Computed values

MgSe$_2$Zn in No. 115, substitutional molybdenum impurity at the zinc site, alloy with an ordered atomic arrangement | HSE | r$_{min}$(Mo–Se), charge state q = -1 2.57 angstrom | off-centre displacement of the Mo atom at charge -1 0.51 angstrom
MgSe$_8$Zn$_7$ in No. 216, molybdenum interstitial, alloy with an ordered atomic arrangement | r²SCAN | r$_{min}$(Mo–Se), charge state q = +3 2.71 angstrom | r$_{min}$(Mo–Zn), charge state q = +2 2.62 angstrom | r$_{min}$(Mo–Zn), charge state q = +1 2.59 angstrom | r$_{min}$(Mo–Zn), charge state q = 0 2.57 angstrom